HSE06 + SOC run on junction between InGaSb (In content 31.25%) and InAlSb (In content 18.75%), (001) orientation, at the in-plane lattice constant of In₀.₂₅Al₀.₇₅Sb finished: conduction band offset E_c(In₀.₁₈₇₅Al₀.₈₁₂₅Sb) − E_c(In₀.₃₁₂₅Ga₀.₆₈₇₅Sb) = 0.808 eV, valence band offset E_v(In₀.₃₁₂₅Ga₀.₆₈₇₅Sb) − E_v(In₀.₁₈₇₅Al₀.₈₁₂₅Sb) = 0.380 eV, computed bandgap of In₀.₃₁₂₅Ga₀.₆₈₇₅Sb = 0.255 eV, computed bandgap of In₀.₁₈₇₅Al₀.₈₁₂₅Sb = 1.44 eV
r2SCAN+rVV10 with HSE06 band edges run on Fd-3m C(110) on P3121 GeO2(10-11) finished: valence band offset E_v(C) − E_v(GeO₂) = 0.890 eV, conduction band offset E_c(C) − E_c(GeO₂) = 0.763 eV
r2SCAN+rVV10 with HSE06 band edges run on rock-salt MgO(100)/rhombohedral RbTmS₂(0001) interface (remark: 4f levels left out) finished: valence band offset E_v(MgO) − E_v(RbTmS₂) = -3.99 eV, conduction band offset E_c(MgO) − E_c(RbTmS₂) = -0.478 eV
r2SCAN+rVV10 with HSE06 band edges run on 2D heterostructure YOI/SnS (remark: this method failed a lab check: barrier for holes) finished: valence band offset E_v(SnS) − E_v(YOI) = 1.84 eV
r2SCAN+rVV10 with HSE06 band edges run on F-43m ZnSe(100) on P63mc ZnS(10-10) [4H polytype] finished: valence band offset E_v(ZnSe) − E_v(ZnS) = 0.819 eV, conduction band offset E_c(ZnSe) − E_c(ZnS) = -0.281 eV
r2SCAN+rVV10 run on cubic Xe(111)/orthorhombic BaSiN₂(010) stack finished: work of separation = 0.219 J/m², shortest nearest-neighbor distance across the interface = 3.79 Å, dipole-induced potential shift at the interface = 0.0422 eV
DFT (r2SCAN) run on Nb10C7 [C2/m] finished: V/N = 13.0 Å³ per atom
r2SCAN+rVV10 run on Ca(OH)2 on SnS finished: binding energy per unit area = 14.0 meV Å⁻², van der Waals gap = 2.39 Å, interface dipole (ID) = -0.297 eV
r2SCAN+rVV10 run on orthorhombic BaAg₂(011)/cubic Pd₁₃Te₃(111) stack finished: work of separation = 2.34 J/m², shortest nearest-neighbor distance across the interface = 2.63 Å, work function difference (BaAg₂ minus Pd₁₃Te₃) = -2.39 eV
r2SCAN+rVV10 with HSE06 band edges run on hexagonal MoTe₂(0001)/rhombohedral KLaO₂(0001) interface finished: valence band offset E_v(MoTe₂) − E_v(KLaO₂) = -0.164 eV, conduction band offset E_c(MoTe₂) − E_c(KLaO₂) = -4.08 eV
r2SCAN+rVV10 run on I4/mcm Ir3Si(001) on Fm-3m Cu(100), fit 2 finished: work of separation = 4.26 J/m², shortest nearest-neighbor distance across the interface = 2.46 Å, work function difference (Ir₃Si minus Cu) = 0.710 eV
DFT (r2SCAN) run on Rh₂Ir₃ [I4/mmm] finished: shear elastic modulus = 206 GPa, Young's modulus (Y) = 514 GPa
r2SCAN+rVV10 run on rhombohedral MgB₉N(0001)/cubic CdTe(111)B stack finished: work of separation = 1.02 J/m², shortest nearest-neighbor distance across the interface = 2.34 Å, dipole-induced potential shift at the interface = -0.622 eV
r2SCAN+rVV10 with HSE06 band edges run on fcc Al(100)/orthorhombic Sr₂In₂O₅(100) contact (remark: this method failed a lab check: a barrier's change between two metals on one substrate) finished: electron barrier height = 0.207 eV, hole barrier height = 2.09 eV
r2SCAN+rVV10 with HSE06 band edges run on cubic LiBr(110)/InSe(0001) (P6̄m2) interface finished: valence band offset E_v(LiBr) − E_v(InSe) = -1.57 eV, conduction band offset E_c(LiBr) − E_c(InSe) = 3.46 eV
r2SCAN+rVV10 with HSE06 band edges run on monoclinic Ga₄GeO₈(201̄)/hexagonal WSe₂(0001) interface finished: valence band offset E_v(Ga₄GeO₈) − E_v(WSe₂) = -4.45 eV, conduction band offset E_c(Ga₄GeO₈) − E_c(WSe₂) = -1.62 eV
r2SCAN+rVV10 run on P63/mmc Zr2InN(0001) on Pm-3m ThRh3(111) finished: work of separation = 4.51 J/m², shortest nearest-neighbor distance across the interface = 2.57 Å, work function difference (Zr₂InN minus ThRh₃) = 0.689 eV
r2SCAN+rVV10 with HSE06 band edges run on cubic TiN(100)/1:2 ordered perovskite Ba₃MgNb₂O₉(011̄1) contact (remark: this method failed a lab check: a barrier's change between two metals on one substrate) finished: electron barrier height = 0.601 eV, hole barrier height = 3.66 eV
r2SCAN with HSE06 band edges run on LaZn/Al₂O₃ (remark: a learned potential made the glass; doubtful) finished: hole barrier height = 4.98 eV
r2SCAN+rVV10 run on Pbcn W2C(010) on I4/mmm Ba4Sb2O(101) (remark: this method failed a lab check: work of separation) finished: work of separation = 1.75 J/m²
r2SCAN+rVV10 with HSE06 band edges run on I4/mmm Ba2ZrO4(001) on Pm-3m SrZrO3(100) finished: valence band offset E_v(Ba₂ZrO₄) − E_v(SrZrO₃) = -0.0605 eV, conduction band offset E_c(Ba₂ZrO₄) − E_c(SrZrO₃) = -0.299 eV
r2SCAN+rVV10 run on body-centered tetragonal In(101)/hexagonal SrCuAs(0001) stack (remark: this method failed a lab check: work of separation) finished: work of separation = 1.17 J/m²
a dielectric-dependent hybrid + SOC run on Na0.5Ag0.5TaO3/La0.5Bi0.5Ga0.75Sc0.25O3 on AgNbO3(001) finished: valence band offset E_v(Na₀.₅Ag₀.₅TaO₃) − E_v(La₀.₅Bi₀.₅Ga₀.₇₅Sc₀.₂₅O₃) = -0.00300 eV, computed bandgap of Na₀.₅Ag₀.₅TaO₃ = 3.53 eV, computed bandgap of La₀.₅Bi₀.₅Ga₀.₇₅Sc₀.₂₅O₃ = 3.96 eV
HSE06 + SOC run on junction between Zn₀.₁₈₇₅Mg₀.₈₁₂₅S₀.₅₆₂₅Se₀.₄₃₇₅ and Hg₀.₀₆₂₅Zn₀.₁₈₇₅Mg₀.₇₅S₀.₅₆₂₅Se₀.₄₃₇₅, (001) orientation, at the in-plane lattice constant of InP finished: conduction band offset E_c(Hg₀.₀₆₂₅Zn₀.₁₈₇₅Mg₀.₇₅S₀.₅₆₂₅Se₀.₄₃₇₅) − E_c(Zn₀.₁₈₇₅Mg₀.₈₁₂₅S₀.₅₆₂₅Se₀.₄₃₇₅) = -0.235 eV, valence band offset E_v(Zn₀.₁₈₇₅Mg₀.₈₁₂₅S₀.₅₆₂₅Se₀.₄₃₇₅) − E_v(Hg₀.₀₆₂₅Zn₀.₁₈₇₅Mg₀.₇₅S₀.₅₆₂₅Se₀.₄₃₇₅) = -0.165 eV, computed bandgap of Zn₀.₁₈₇₅Mg₀.₈₁₂₅S₀.₅₆₂₅Se₀.₄₃₇₅ = 3.48 eV, computed bandgap of Hg₀.₀₆₂₅Zn₀.₁₈₇₅Mg₀.₇₅S₀.₅₆₂₅Se₀.₄₃₇₅ = 3.08 eV